RPBE on rescaled rev-vdW-DF2 geometries run on boron outdiffusion at the tantalum (110) surface, 1.6 at./nm² of B, subsurface-to-surface migration between the most stable sites, starting depth up to 2.15 Å (remark: not checked against measurements) finished: overall classical barrier height (ZPE excluded) = 1.03 eV
r2SCAN ΔSCF run on amorphous In-Ga-Zn oxide (In:Ga:Zn = 1:4:1), Ga atom (neighbours O at 1.83, 1.86, 1.88 and 1.91 Å; nearest metal Ga at 2.99 Å; 3.99 Å from the defect) at an O vacancy (charge +2; the missing O was bonded to 1 In and 2 Ga; nearest metals Ga at 2.6 Å, In at 2.7 Å, Ga at 3.1 Å, Ga at 3.3 Å and Zn at 3.4 Å) (remark: not checked against measurements; a learned potential made the glass; includes a lasting rearrangement of the glass; without the cell's charged background, about 0.2 eV higher per unit of positive charge) finished: Ga 2p core-level shift (CLS) from the mean Ga binding energy in the pristine film = 0.37 eV
r2SCAN-D4//ωB97X-D3(BJ) run on gas-phase dissociative electron attachment e⁻ + RhCp(CO)(PF3) → RhCp(PF3)⁻ + CO (remark: not checked against measurements) finished: thermochemical threshold E_th(0 K) = 0.86 eV
optB88-vdW run on SiH2Cl2 adsorbed on bare C54-TiSi2(001), coverage 0.64 per nm², reacted: split into SiH2 (on Si and Ti) and 2 × Cl (on Ti), 2 Si-Cl bonds opened (remark: not checked against measurements; the thin slab distorts; the surface is metastable, as it has a lower form; other products may be lower) finished: adsorption energy of the reacted state relative to the gas-phase molecule (negative if exothermic) = -3.20 eV
optB88-vdW//rev-vdW-DF2 run on reaction CHOH* → CH* + OH* on Si-terminated MnP-type RhSi(011) (axes b < a < c) (remark: not checked against measurements) finished: Δ_rE for separately adsorbed species = -0.77 eV
HSE06 ΔSCF on r2SCAN+rVV10 geometries run on dehydrated amorphous SiO2 with strained, exposed Si sites and 1.4 free OH/nm², C atom (bonded to H and 2 C) of intact adsorbed acetylacetone (enol), adsorbed at an areal density of 0.69/nm² (remark: not checked against measurements; one small patch, and a learned potential made the glass; the surface is metastable, as it has a lower form; at best metastable, as a reacted form is lower) finished: C 1s core-level shift with respect to the C bound to H and 2 C atoms in gaseous Hacac = 0.98 eV
ωB97X-D3(BJ) run on gas-phase reaction Hf(N(CH3)2)3Cp + Si(OH)(NH2)3 → Hf(OSi(NH2)3)(N(CH3)2)3 + CpH, second reactant: a molecular model of a silanol on nitride; surface modeled: silicon nitride (remark: the new group bends back onto the metal, which a surface may not allow) finished: Hf-O bond length in the first product (bond formed by the reaction) = 2.04 angstrom, Mayer bond order (MBO) of the newly formed Hf–O bond in the first product = 0.84, Hirshfeld atomic charge of hafnium in product 1 = 0.72 e
HSE06 run on a Si dangling bond (backed by two C and one N) near the interface of nitrided SiO2 on 4H-SiC(11-20), 0.7 Å into the 4H-SiC from interface 1 (remark: one site in one model; this method failed its lab check) finished: ε(0/-1) − E_VBM, a-SiO2 = 5.30 eV, trap depth below the conduction band of amorphous SiO2, 0/-1 transition = 2.18 eV